[transition-state theory on RPBE] single Pt adatom on a (1×1) Ru bilayer on Pt(111) (remark: not checked against measurements; the added element's arrangement is assumed; the prefactor is assumed, and may be tenfold off): adatom hop rate per path along the easy diffusion direction at 25 °C = 2.2e+06 s⁻¹, adatom hop rate per path along the easy diffusion direction at 100 °C = 5.4e+07 s⁻¹, adatom hop rate per path along the easy diffusion direction at 250 °C = 2.3e+09 s⁻¹, adatom hop rate per path along the easy diffusion direction at 400 °C = 1.9e+10 s⁻¹
[one-shot HSE06 on r2SCAN+rVV10 orbitals and geometries] a free-standing (110) film of 6 cation layers cut from tetragonal (P42/nmc) HfO2, indexed on a 3.6 × 3.6 × 5.2 Å cell, with 1 HCl taken up on each face per 26 Å² cell (remark: not checked against measurements; the film left that phase as it relaxed, and what it became depends on the search; sensitive to the arrangement of H; the k-mesh can miss a band edge): ionisation potential averaged over the two faces = 8.41 eV, Eea averaged over the two sides = 3.10 eV, theoretical band gap (counting any surface states) = 5.3 eV
[RPBE ΔSCF on r2SCAN+rVV10 geometries] NiSi(010) (clean surface, Pnma indexing, b = shortest axis), surface Si atom (bonded to 4 Ni and Si, and to Mo of the adsorbate; 0.2 Å below the adsorbate-free surface's top heavy atom) beside reacted MoCl5 (split into Cl4Mo (on Ni and Si) and Cl (on Si)), surface coverage 0.89 nm⁻² (remark: its lab check passed, but had no case like this; the thin slab distorts; the surface is metastable, as it has a lower form; other products may be lower): Si 2p3/2 binding energy (referenced to the Fermi level, calibrated to one measured line) = 99.05 eV, Si 2p3/2 core-level shift with respect to the substrate line = -0.63 eV
[r2SCAN with HSE06 band edges] trigonal YOF, Mo replacing Y (MoY) (remark: less sure for a partly filled d or f shell; the host's gap may be too narrow): (0/-1) thermodynamic transition level above the valence band edge = 4.93 eV, (0/-1) thermodynamic transition level below the conduction band edge = 1.71 eV, (-1/-2) thermodynamic transition level above the valence band edge = 5.41 eV, (-1/-2) thermodynamic transition level below the conduction band edge = 1.23 eV
[CCSD(T)//ωB97X-D3(BJ)] gas-phase ion-pair formation e⁻ + SbEt3 → SbEt2⁻ + C2H5⁺ + e⁻ (remark: not checked against measurements): thermodynamic threshold energy at 0 K = 9.43 eV
[transition-state theory on rev-vdW-DF2//r2SCAN+rVV10] bare W(110), reaction [C2H6N]* + HfCp2Me2 → Me* + [C2H6N]Hf(C5H5)2Me (HfCp2Me2 = bis(cyclopentadienyl)dimethylhafnium) at a full inhibitor layer of bis(dimethylamino)dimethylsilane (bound by SiMe2(NMe2)2 → SiC4H12N* + C2H6N*; 1.3 per nm²), 1.48 nm² cell, gas at 10 Pa (remark: not checked against measurements; with estimated vibrations): log₁₀ of the net reaction rate per surface site (s⁻¹) at 150 °C, side reactions ignored = -19.8, log₁₀ of the net reaction rate per surface site (s⁻¹) at 250 °C, side reactions ignored = -16.8, log₁₀ of the net reaction rate per surface site (s⁻¹) at 350 °C, side reactions ignored = -14.7
[r2SCAN+rVV10] Os grown pseudomorphically on the clean TaC(100) surface, 3 ML: workfunction = 4.65 eV, min. distance, first deposited layer to substrate carbon atoms = 2.01 Å, mean Bader charge per first-layer atom = -0.21 e, top-layer spin magnetic moment per atom (Hirshfeld, absolute value) = 0.15 Bohr magnetons, surface-layer d-band centre with respect to the Fermi level = -1.82 eV
[HSE06] GaN (gallium nitride), Au replacing Ga (AuGa), ground-state configuration in each charge state (remark: not checked against measurements): (0/-1) thermodynamic transition level above the valence band edge = 1.57 eV, pressure coefficient of ε(0/-1) − EV = 5 meV/GPa, pressure coefficient of the (0/-1) transition level relative to the conduction band, as depth below the CBM = 33 meV/GPa
[LDA on PBEsol geometries] non-crystalline Ta₆₀Si₁₅N₂₅, from a melt-quench simulation (remark: a learned potential made the glass): Fermi-level density of states = 0.46 states/(eV atom)
[LAK on r2SCAN geometries] amorphous In-Ga-Zn-O (In:Ga:Zn = 1:1:4), Zn atom (bonded to 4 O; 3.64 Å from the defect) at an O vacancy holding two H (charge +2; as one H on metal and a hydroxyl; the missing O was bonded to 2 Ga and 1 Zn; nearest metals Ga at 1.8 Å, Zn at 1.9 Å, Ga at 2.0 Å, Ga at 3.2 Å and Ga at 3.4 Å) (remark: such values missed their lab check; a learned potential made the glass): zinc-67 quadrupolar coupling C_Q = -18.6 MHz
[scalar-relativistic r2SCAN] isolated neutral Zn–Tc atom pair, lowest unrestricted SCF solution located: number of unpaired electrons (nα − nβ) at r = 0.3 Å = 1, number of unpaired electrons (nα − nβ) at r = 0.35 Å = 1, number of unpaired electrons (nα − nβ) at r = 0.4 Å = 1, number of unpaired electrons (nα − nβ) at r = 0.45 Å = 1, number of unpaired electrons (nα − nβ) at r = 0.5 Å = 1, number of unpaired electrons (nα − nβ) at r = 0.6 Å = 1
[r2SCAN+rVV10] layered hexagonal phase of Zn₀.₆₇Mg₀.₃₃O with a strontium cation fraction of 8.33%, constrained to stay flat, zero pressure, one Zn₂₈Mg₁₆Sr₄O₄₈ SQS: effective coordination number of zinc = 4.5, d_mean(Zn), bond length = 2.042 Å, effective coordination number of magnesium = 4.6, d_mean(Mg), bond length = 2.040 Å, effective coordination number of strontium = 4.9, d_mean(Sr), bond length = 2.327 Å
[transition-state theory on r2SCAN+rVV10 (no better than guessing on published processes)] clean (111) surface of copper in comparison with amorphous HfO₂ bearing 6.7 OH per square nanometer, initial uptake of HfI4 after the inhibitor (dimethylamino)trimethylsilane (100 Pa; a layer with a one-molecule gap in each cell wherever it stays), precursor pressure of 10 Pa (remark: this method missed its lab check on sticking probabilities; first steps on ideal surfaces, not a film's selectivity; one patch of a glass that a learned potential made; this approach missed its lab check on selectivity; uptake on Cu(111) may be too high; uptake on HfO2 is rough): log10(R_Cu(111)/R_HfO₂) for uptake at 150 °C = 0.7, log10(R_Cu(111)/R_HfO₂) for uptake at 250 °C = 1.6
[transition-state theory on optB88-vdW//r2SCAN+rVV10 (no better than guessing on published processes)] bare TiN(100) vs. amorphous HfO₂ (6.7 OH nm⁻²), initial uptake of tetrakis(dimethylamido)hafnium with no inhibitor, precursor pressure of 10 Pa (remark: r2SCAN+rVV10 missed its lab check on sticking probabilities; first steps on ideal surfaces, not a film's selectivity; one patch of a glass that a learned potential made; this approach missed its lab check on selectivity; uptake on TiN(100) may be too high): orders of magnitude in uptake-rate ratio, TiN(100) over HfO₂, at 150 °C = 0.0, orders of magnitude in uptake-rate ratio, TiN(100) over HfO₂, at 250 °C = 0.0, orders of magnitude in uptake-rate ratio, TiN(100) over HfO₂, at 350 °C = 0.0
[LAK + Boltzmann transport with a constant relaxation time] η2-CuAl in C2/m, r2SCAN structure, axes b < c < a (remark: the same calculation in r2SCAN missed its lab check on Hall coefficients for a constant mean free path): ordinary ⟨RH⟩ (295 K, B → 0, orientation average) = 0.797 ×10⁻¹⁰ m³/C
[r2SCAN+rVV10] a shorted capacitor of polar (Pca21) Hf0.5Zr0.5O2 (001) between Ni(110) electrodes, 8 cation planes thick, ordered alloy, fcc Ni strained to fit the film, abrupt single-domain model, polarization counted from cubic fluorite (remark: not checked against measurements): normal component of the zero-field polarization for the geometry of the film's central layers, measured from centrosymmetric cubic fluorite = 63.4 μC cm⁻², electric flux density at the center of the film = 65.0 μC cm⁻², εzz at the film center (relative to bulk at the same in-plane lattice) = -0.4 %, mean bulk cation–anion polar displacement along the out-of-plane direction = 0.29 Å